Computed values

Formula & Symmetry & Case & Theory & Remark & Result \\
\hline
gaseous RuCp(SiH3)(CO)2 & - & name: dicarbonyl(cyclopentadienyl)(silyl)ruthenium & r2SCAN-D4//ωB97X-D3(BJ) & not checked against measurements & vertical ionisation energy (VIE) 8.27 eV; AIE 7.88 eV; electron affinity E(optimized neutral) − E(optimized anion) 0.63 eV; vertical photodetachment energy of the anion 1.49 eV \\
(101)-oriented alpha-cristobalite SiO₂ with 4.9 Q3 Si-OH surface sites per nm² & - & band of the C-C stretch of CH3 bonded to C (mixed with the N-C stretch of CH3 bonded to N; 2 modes per cell) at the reacting site after the step O-H* + Hf(NEtMe)4 → O-Hf(NEtMe)3* + HNEtMe, 1.6 nm² cell & r2SCAN+rVV10 & such values missed their lab check in r2SCAN+rVV10; the product may have lower forms & minimum harmonic wavenumber among the band's modes 1008 cm^-1; highest harmonic frequency in the band 1039 cm^-1 \\
Si₀.₅Ge₀.₅(100) fully covered by OH–Si–Ge–H dimers, with the adsorbates on alternating sides of the row & - & etch step (*Ge)(*GeH)(*Si)Si(OH) + H2O(g) → (*GeH)(*Si)Si(OH)2 + *GeH (H2O breaking the Si-Ge back bond), at the Si that starts bonded to O at 1.66, Si at 2.36, Ge at 2.39 and Ge at 2.47 Å, whose 2.39 Å bond breaks, 1.22 nm² cell & r2SCAN+rVV10 & one random arrangement of the alloy; so low a frequency is only rough & lower limit of the transition-state imaginary vibrational frequency 128 cm^-1 \\
gas-phase dissociative ionization e⁻ + Te(NMe2)(OH) → Te(NMe2) + OH⁺ + 2 e⁻ & - & - & CCSD(T)//ωB97X-D3(BJ) & not checked against measurements & minimum energy thermochemically required for the reaction at 0 K 15.72 eV \\
dissociation of adsorbed Ti(C₂H₄)I₃ into adsorbed TiI₃ and C₂H₄ on the Al-terminated Al₃Ti(110) surface & - & - & rev-vdW-DF2 & the program warned about an electronic state & d(Ti–C) at the transition state for the bond being cleaved 3.92 angstrom; imaginary frequency of the transition state (magnitude, rigid slab) 40 cm^-1; net adsorbate charge at the transition state from Bader analysis -2.06 e; ZPE correction to E_a,fwd -0.02 eV \\
bare (001) face of TiSi₂ in the C54 structure (Strukturbericht notation) & - & reaction MoCp2H2 → MoH2(C5H5)* + C5H5* (MoCp2H2 = bis(cyclopentadienyl)dihydridomolybdenum), 1.57 nm² cell & RPBE//r2SCAN+rVV10 & r2SCAN+rVV10 missed its lab check on barriers; a higher saddle may lie on the way; other bonds change too; the adsorbed molecule has a nearly broken bond; the slab has a lower form & ΔE‡ (from the adsorbed state) 0.97 eV \\
amorphous InGaZnO₄ & - & Zn atom (bonded to 5 O; 3.16 Å from the defect) at interstitial H (charge -1; as H on metal; nearest metals Ga at 1.6 Å, Zn at 1.8 Å, Zn at 2.9 Å, Zn at 3.2 Å and Zn at 3.3 Å) & HSE06 on r2SCAN geometries & such values missed their lab check; a learned potential made the glass; the structure isn't a minimum in HSE06; usually not the lowest form at this charge & ⁶⁷Zn NQCC (C_Q) -19.1 MHz \\
zirconium nitride & Fm-3m, cubic & Ru atom occupying a Zr lattice site (Ru(Zr)) & optB86b-vdW on r2SCAN geometries & not checked against measurements & Ru impurity formation energy, referenced to bulk Ru and bulk Zr 5.09 eV \\
bare (110)-oriented tungsten surface & - & ordered monolayer of the carboxylic acid C3H6O2 (R-COOH → RCOO* + ½ H2, R = ethyl), 3.54 molecules per nm², 1 per cell & r2SCAN+rVV10 on rev-vdW-DF2 geometries & this kind of calculation missed its lab check; such changes were mostly too negative; a carboxylate has bent over, and binds through its carbon too & change in work function after coating (Δφ) -1.52 eV \\
gaseous GaMe3(AsH3) & - & name: (arsine)trimethylgallium & PBE0-D3(BJ)//ωB97X-D3(BJ) & not checked against measurements; the ion is at best metastable; a dipole-bound anion wouldn't show in this basis & electron affinity E(optimized neutral) − E(optimized anion) 0.07 eV \\
a single W adatom on Cu(100) with Al in a quarter of its top layer & - & - & r2SCAN+rVV10 & this method missed its lab check on metal adatoms; functionals disagree on its spin; the added element's arrangement is assumed; one such structure, met by chance & ΔE_ads relative to the free atom, after incorporation into or rearrangement of the surface -4.943 eV \\
zinc-blende GaAs & F-43m & As on Ga's site next to a vacancy of Ga, in its lowest form at each charge & HSE06 & - & shift of the defect formation energy on -1.5% hydrostatic volume change, q = -1, Fermi level pinned at the valence band maximum -110 meV; shift of the defect formation energy on +1.5% hydrostatic volume change, q = -1, Fermi level pinned at the valence band maximum 91 meV; formation energy shift for q = -1 at E_F = E_V under -2% in-plane biaxial strain on (001), energetically preferred orientation -278 meV; formation energy shift for q = -1 at E_F = E_V under +2% in-plane biaxial strain on (001), energetically preferred orientation -44 meV; ΔE_form (-1% strain, uniaxial stress ∥ [110], q = -1, E_F at VBM, most stable orientation) -109 meV; ΔE_form (+1% strain, uniaxial stress ∥ [110], q = -1, E_F at VBM, most stable orientation) -8 meV \\